monoclinic Nb2Hf2CN3 (space group P2/m), (110)-oriented surface, 10.7 Å film by DFT-HSE06 → computed band gap 0.00 eV
orthorhombic IrNb8 (space group Fmmm), point defect Nb(Ir)[0], 36-atom cell, Nb-rich by r²SCAN+D3(BJ)-ATM → energy of formation -0.19 eV
monoclinic Hg6Cd3ZnS2Te8 (space group Cm) by DFT-r2SCAN → alloy formation enthalpy from the R3m parent compounds Cd2Hg3STe4 and Zn2Hg3STe4 -12.39 meV/atom
tetragonal NiPd2 (space group I4/mmm) by r²SCAN+rVV10 → DOS near E_F (about ±0.4 eV) 0.969 states/eV per atom, degree of spin polarisation around E_F -65.76 %, maximum site-projected spin moment 1.080 μ_B
tetragonal ordered Sc0.5Al0.5N (space group P-4m2) by DFT (LDA) → bulk modulus 175 GPa
tetragonal MnTiSc2Si2 (space group P-4m2), point defect Cu(Mn), 1 in 4 by DFT-r2SCAN (remark: doubtful) → energy of substitution 0.59 eV
tetragonal HfZr2SiO8 (space group I-4) by DFT-r2SCAN (remark: doubtful: two programs disagree under PBEsol) → effective mass of electrons 3.15 m₀
KFeCl4 (space group P21/c), (001) surface, 9.7 Å film by DFT-r2SCAN → valence band maximum below the vacuum level 7.65 eV
orthorhombic Al3Cu2Sr (space group Cmcm), point defect Sn(Al) (7-fold site), 1 in 12 by PBEsol+D3 → DOS near E_F (about ±0.4 eV) 0.236 states/eV per atom
tetragonal Al2RuMo5 (space group P-4m2), point defect Al(Mo)[0] (site 1 of 2), 32-atom cell, from the pure elements by PET-MAD-S 1.6 (machine-learned potential) → energy of formation -0.21 eV
rhombohedral NiPdF6 (space group R-3), (10-10)-oriented surface, 4.3 Å film by DFT-r2SCAN → maximum site-projected spin moment 2.072 μ_B
monoclinic AlAuPd4 (space group C2/m), point defect H(i)[0], 36-atom cell, from the pure elements by r²SCAN+SOC (remark: doubtful: it includes the strain energy of another functional's geometry) → energy of formation 0.25 eV